TiMoN2O2 (space group C2/m), ε_biax = +0.5% in the (010) plane
functional: PET-OMat-S (machine-learned potential)
volume: 12.9 Å3/atom

YHf2Zr (space group Pmm2), under uniaxial strain of +2.4% in the [001] direction
functional: DFT-PBEsol
volume: 23.9 Å3/atom